{"formula": "Zn10SSe8Te", "sg": "Cm", "case": "biaxial ε∥ = -2%, (001) plane", "xc": "GGA-PBEsol", "theoretical band gap [eV]": 0.86}
{"formula": "AuCuSn2", "sg": "Imm2", "xc": "rev-vdW-DF2", "theoretical band gap [eV]": 0.00}
{"formula": "In2GaAlO6", "sg": "Cm", "xc": "HSE06@PBE", "theoretical band gap [eV]": 2.99}
{"formula": "Sc2GaAlO6", "sg": "R3", "xc": "GGA-PBEsol", "theoretical band gap [eV]": 4.36}
{"formula": "Mg2LaTaO6", "sg": "R-3", "case": "biaxial ε∥ = -2%, (0001) plane", "xc": "optB88-vdW", "theoretical band gap [eV]": 4.37}
{"formula": "8H-SiC", "case": "uniaxial [0001] strain of -4.5%, laterally clamped", "xc": "r²SCAN", "theoretical band gap [eV]": 1.78, "lab value": "unstrained SiC (8H, P63mc): band gap 2.86 eV (indirect, exciton gap)"}
{"formula": "TaNb2C3", "sg": "P-3m1", "xc": "revPBE", "theoretical band gap [eV]": 0.00}
{"formula": "CsPbI2Br perovskite", "sg": "P4/mmm", "xc": "r2SCAN+D3(BJ)", "theoretical band gap [eV]": 1.62}